Calculated properties

4H-SiC (P63mc) with B on 2.08% of the C sites (1.0×10²¹ cm⁻³), periodic array of neutral dopants, site beside 4 Si (quasi-cubic), at the undoped r2SCAN lattice, site symmetry 3m, no spin-orbit coupling by TASK on r2SCAN geometries (remark: not checked against measurements; another form is close in energy, and other methods may prefer it) -> hole Fermi energy measured down from the top of the valence band 0.104 eV, Fermi level position below the conduction band minimum 2.907 eV
heavily doped InAs (F-43m) with 3.12% substitution of In by Mg ([Mg] = 5.6×10²⁰ cm⁻³), periodic doping, neutral charge state, lattice vectors held at pristine r2SCAN+rVV10 values, SOC off by TASK on r2SCAN geometries (remark: not checked against measurements) -> hole Fermi energy measured down from the top of the valence band 0.180 eV, Fermi level position below the conduction band minimum 0.921 eV
heavily In-doped Si3Ge (P-4m2) with 6.25% substitution on the Ge sublattice (7.5×10²⁰ cm⁻³), periodically doped ordered alloy, neutral impurities, r2SCAN cell parameters from before doping, excluding SOC by r2SCAN meta-GGA (remark: not checked against measurements) -> E_VBM − EF of the pure host at equal hole concentration with a homogeneous compensating background charge 0.284 eV
2H-MoSe2:Nb (P63/mmc, [Nb] = 6.7×10²⁰ cm⁻³, 4.17% of Mo sites), bulk layered structure, periodically repeated neutral impurities, r2SCAN+rVV10 lattice of the pure host, spin-orbit coupling not included by r2SCAN on r2SCAN+rVV10 geometries (remark: not checked against measurements; the sampled k-points may miss some valleys) -> E_VBM − EF of the pure host at equal hole concentration with a homogeneous compensating background charge 0.285 eV